Simulation summary

formula; theory; remark; calculated band gap [eV]; highest occupied level relative to the bulk valence band maximum [eV]; lowest empty level relative to the bulk conduction band minimum [eV]
Σ19 (331)[1-10] symmetric tilt grain boundary in diamond-cubic Si; hybrid DFT (HSE06); from thin grains and few k-points, so it can be tenths of an eV off; 1.17; -0.04; -0.01